Ag3Ni2F7 (space group Imm2) / r2SCAN+U / crystal density 6.26 g/cm³ / formation energy with respect to competing phases 71 meV per atom
Zn2CaP2 (space group P-3m1) / r²SCAN / compression modulus 74 GPa
Fe3CsSb5 (space group P6/mmm) / r²SCAN (remark: the magnetic order is undecided) / total magnetic moment per atom 0.9 μ_B/atom
MnNaTe2 (space group P3121) / r²SCAN / crystal density 4.93 g/cm³ / formation energy with respect to competing phases 107 meV per atom / energy of cohesion 2.86 eV per atom / D(E_F) 0.28 per eV per atom; vs experiment: MnNaTe2 (P3m1): density = 4.068 g/cm³ (single crystal, X-ray density, single-crystal X-ray diffraction)